Simulation summary

Within PBEsol on r2SCAN+rVV10 geometries, a free-standing (011) film of 8 cation layers cut from monoclinic (P21/c) HfO2 (with 1 NH3 taken up on each face per 37 Å² cell) (remark: not checked against measurements) is found to have an E_surf (mean of both faces, relative to the crystal and free NH3 at 0 K) of 0.90 J/m^2, a formation energy relative to monoclinic P21/c bulk and gas-phase NH3 at 0 K of 260.5 meV per cation and an average adsorption energy E_ads per NH3 molecule, referenced to the clean slab (negative if favourable) of -1.718 eV.